Calculated properties

compound  symmetry  theory  remark  mixing energy relative to Sr and Li in the Im-3m structure [meV/atom]
LiSr  Pm-3m, No. 221  LDA (VWN)  doubtful: it includes the strain energy of another functional's geometry  34.85